Simulation summary

According to r²SCAN, BaSi2B2O8 in P321, no. 150 (temperature: 300) has a mean lattice thermal conductivity with one isotope of each element at 300 K by the Boltzmann equation in r2SCAN of 6.42 W/(m K), a share of the heat-carrying phonons' scattering that is by four-phonon collisions at 300 K by the Boltzmann equation in r2SCAN of 17 % and a free path beyond which half of the heat is carried at 300 K by the Boltzmann equation in r2SCAN of 7.5 nm.

According to r²SCAN, NaBaBr3 in Cmcm, no. 63 has a mean lattice thermal conductivity with one isotope of each element at 300 K by the Boltzmann equation in r2SCAN of 0.66 W/(m K) and a share of the heat-carrying phonons' scattering that is by four-phonon collisions at 300 K by the Boltzmann equation in r2SCAN of 16 %.